DFT results

* TaBa<sub>2</sub>SbP<sub>2</sub>(103) surface (Pnma): r2SCAN+rVV10 surface energy 0.73 J/m²
* ZnPt<sub>2</sub>Ti(211) surface (P4/mmm): r2SCAN surface energy 1.55 J/m²
* CoSmGe<sub>2</sub>(170) surface (Cmcm): r2SCAN surface energy 1.09 J/m²
* Nb4Pt4In3Ga (Pmm2), (021) surface: r2SCAN+rVV10 surface energy 1.70 J/m²